DFT results

Formula, Case, Theory, Remark, Shift in mean atomic-site electrostatic potential of GaSe with respect to that of the polar layer [V]
1L-GaSe on polar 1L-CuBiP2Se6, "√3×√3 on 1×1 cells, rotated by 30°, the polar layer strained to fit, as the polar layer's dipole switches from away from GaSe to toward it", HSE06 on r²SCAN+rVV10 geometries, not checked against measurements, 0.267